Simulation summary

Within r2SCAN meta-GGA, Be$_{2}$SnGeP$_{4}$ (I$\bar{4}$) is found to have a mean Be on-site force constant of 136 N/m, a mean Sn on-site force constant of 215 N/m, a mean Ge on-site force constant of 216 N/m and a mean P on-site force constant of 196 N/m. CmTeCl (P4/nmm) was studied in r2SCAN+rVV10, where its mean self-force constant of the Cm atoms equals 92 N/m, its mean Te on-site force constant equals 86 N/m and its mean Cl on-site force constant equals 84 N/m. MnGa$_{2}$AlS$_{6}$ (C2/c) was studied in r2SCAN meta-GGA, where its mean Mn on-site force constant equals 136 N/m, its mean Ga on-site force constant equals 174 N/m, its mean Al on-site force constant equals 127 N/m and its mean S on-site force constant equals 145 N/m. Ag$_{2}$AlCr$_{2}$S$_{6}$ (C2/m) was studied in r2SCAN meta-GGA, where its mean Ag on-site force constant equals 83 N/m, its mean Al on-site force constant equals 148 N/m, its mean Cr on-site force constant equals 178 N/m and its mean S on-site force constant equals 153 N/m. Within r2SCAN+rVV10, Ag2MnInSe4 (I-4) is found to have a mean Ag on-site force constant of 59 N/m, a mean Mn on-site force constant of 121 N/m, a mean In on-site force constant of 126 N/m and a mean Se on-site force constant of 111 N/m. PbBAsO$_{5}$ (P3$_{1}$) was studied in r2SCAN meta-GGA, where its mean Pb on-site force constant equals 77 N/m, its mean B on-site force constant equals 454 N/m, its mean As on-site force constant equals 781 N/m and its mean O on-site force constant equals 301 N/m. Within r2SCAN meta-GGA, Ba3Hf2TiO9 (P-3m1) is found to have a mean Ba on-site force constant of 113 N/m, a mean Hf on-site force constant of 355 N/m, a mean Ti on-site force constant of 279 N/m and a mean O on-site force constant of 164 N/m. Within r2SCAN+rVV10, Ba$_{2}$OTe (Cmcm) is found to have a mean Ba on-site force constant of 75 N/m, a mean O on-site force constant of 76 N/m and a mean Te on-site force constant of 53 N/m. Within r2SCAN+rVV10, MnInAlTe$_{4}$ (I$\bar{4}$) is found to have a mean Mn on-site force constant of 89 N/m, a mean In on-site force constant of 116 N/m, a mean Al on-site force constant of 132 N/m and a mean Te on-site force constant of 103 N/m. Mg4Te3S (Pmn21) was studied in r2SCAN+rVV10, where its mean Mg on-site force constant equals 86 N/m, its mean Te on-site force constant equals 96 N/m and its mean S on-site force constant equals 116 N/m. Within r2SCAN meta-GGA, TmCuB5O10 (Ibam) is found to have a mean Tm on-site force constant of 243 N/m, a mean Cu on-site force constant of 216 N/m, a mean B on-site force constant of 607 N/m and a mean O on-site force constant of 408 N/m. Within r2SCAN+rVV10, In$_{5}$P$_{3}$S$_{3}$ (Pmm2) is found to have a mean In on-site force constant of 153 N/m, a mean P on-site force constant of 177 N/m and a mean S on-site force constant of 119 N/m. Y$_{2}$BiIrO$_{8}$ (Cmmm) was studied in r2SCAN meta-GGA, where its mean Y on-site force constant equals 222 N/m, its mean Bi on-site force constant equals 352 N/m, its mean Ir on-site force constant equals 672 N/m and its mean O on-site force constant equals 188 N/m. erbium manganite (Pnma) was studied in r2SCAN+U, where its mean Er on-site force constant equals 222 N/m, its mean Mn on-site force constant equals 341 N/m and its mean O on-site force constant equals 186 N/m. Within r2SCAN+rVV10, KHg(CN)$_{2}$I (Cmcm) is found to have a mean K on-site force constant of 24 N/m, a mean Hg on-site force constant of 175 N/m, a mean C on-site force constant of 731 N/m, a mean N on-site force constant of 634 N/m and a mean I on-site force constant of 34 N/m. Within r2SCAN meta-GGA, ZnBeS$_{2}$ (R3m) is found to have a mean Zn on-site force constant of 138 N/m, a mean Be on-site force constant of 113 N/m and a mean S on-site force constant of 175 N/m.